Computed values

| Crystal | Symmetry | Functional | Result |
|---|---|---|---|
| Ba2CuIrO6 | I4/m | r²SCAN+U | shear elastic modulus 55 GPa; Young's modulus (Y) 144 GPa |
| Mg2ZnO3 | C2/c | r²SCAN+rVV10 | volume 9.4 Å³/atom |
| Li31Zr16N31 | Cm | hybrid DFT (HSE06) | calculated E_gap with SO coupling 1.45 eV |
| scandium carbodiimide(01-12) surface | R-3c | DFT (r2SCAN) | surface energy γ 0.55 J/m^2 |